| Formula | Symmetry | Case | Method | D(E) averaged from about 0.4 eV below to about 0.4 eV above E<sub>F</sub> [states/eV per atom] |
|---|---|---|---|---|
| IrRh<sub>6</sub>Zn | P4/mmm, tetragonal | Ir<sub>Zn</sub><sup>0</sup> defect, 32-atom cell | OFR2 | 1.092 |